Calculated properties

AgCuNb10 (Cmmm), (2+2) SL by r2SCAN -> mean distance from Ag to its 14 nearest neighbours 3.035 Å